Calculated properties

With LDA, we obtain for GaBN2 (P3m1) (-2% biaxial strain in the (0001) plane) a volume of 8.1 Å³ per atom.
With PBEsol, we obtain for ordered Zr0.25Ti0.75N (Cmmm) a volume of 10.0 Å³ per atom.
With r2SCAN+SOC, we obtain for Ba2ZnGa (Imm2) a mean Fermi velocity of 3.810 10⁵ m/s.
Calculations on ordered Mg0.2Cd0.8S0.6Se0.4 (C2/m) with PET-OMat-S (machine-learned potential) (remark: without LO-TO splitting) yield a highest zone-center phonon frequency of 244 cm⁻¹.